Calculated properties

## the reaction H2O* → OH* + H* on Al/Co-terminated CoAl(110)
r2SCAN+rVV10//rev-vdW-DF2 results
remark: the same calculation in rev-vdW-DF2 missed its lab check; the slab's lower magnetic state isn't used
activation energy (Ea) relative to the adsorbed reactant state: 0.49 eV
saddle-point energy with respect to the gaseous reactant: 0.01 eV

## Mo(NO)(a) → Mo(a) + NO(a) on the (110) face of molybdenum
RPBE//rev-vdW-DF2 results
remark: a ligand is bound by another atom than usual
activation energy (Ea) relative to the adsorbed reactant state: 0.51 eV

## CH2CCHCCH2* → CH2CCHCCH* + H* on the Al-terminated θ-CuAl2(001) surface
RPBE//rev-vdW-DF2 results
activation energy (Ea) relative to the adsorbed reactant state: 1.17 eV

## Al(C2H5)3Br(a) → Al(C2H5)3(a) + Br(a) on the Al-terminated (110) face of Al3Ti
RPBE//rev-vdW-DF2 results
remark: a reactant or product has no intact minimum
activation energy (Ea) relative to the adsorbed reactant state: 0.33 eV

## reaction cyclo[C(CH)CCHCHCH]* → cyclo[CCCHCHCH]* + CH* on Al/Sc-terminated Al3Sc(111)
RPBE//rev-vdW-DF2 results
activation energy (Ea) relative to the adsorbed reactant state: 1.29 eV

## Cl loss from cyclic C(CH2CH3)(SiCl3)CHCHCHCH* to cyclic C(CH2CH3)(SiCl2)CHCHCHCH* and adsorbed Cl on Si-terminated NiSi2(111)
r2SCAN+rVV10//rev-vdW-DF2 results
remark: the same calculation in rev-vdW-DF2 missed its lab check
activation energy (Ea) relative to the adsorbed reactant state: 1.43 eV
saddle-point energy with respect to the gaseous reactant: 0.36 eV

## H-transfer step from adsorbed CH2CHCH to the Ir(211) surface, CH2CHCH* → CH2CHC* + H*
rev-vdW-DF2 results
remark: this method missed its lab check
activation energy (Ea) relative to the adsorbed reactant state: 0.87 eV

## reaction Mo((CH3)3CN)* → Mo(CH3C(CH2)(CH3)N)* + H* on Mo/Si-terminated tetragonal MoSi2(110)
optB88-vdW//rev-vdW-DF2 results
remark: the same calculation in rev-vdW-DF2 missed its lab check; the barrier may be too low, as DFT didn't follow the whole path
activation energy (Ea) relative to the adsorbed reactant state: 1.31 eV